Calculated properties

crystal; case; functional; remark; ΔE_B(O 1s, initial state) with respect to the pristine-film O average [eV]; initial-state O 1s core-level binding energy shift relative to the same atom in the defect-free structure [eV]
In-Ga-O in the amorphous phase (In:Ga at. ratio 3:1); "O atom (bonded to 2 In and 1 Ga; 3.11 Å from the defect) at an O vacancy holding one H (charge -1; as H on metal; the missing O was bonded to 4 In; nearest metals Ga at 1.6 Å, In at 2.2 Å, In at 2.3 Å, In at 2.6 Å and In at 3.7 Å)"; r2SCAN; "not checked against measurements; a learned potential made the glass; it may ionize in a larger cell; metals trap two of the electrons, and in HSE06 such forms are almost never as stable as charge +1; without the cell's charged background, about 0.2 eV higher per unit of positive charge; with the core hole its sign may differ"; -0.17; -0.10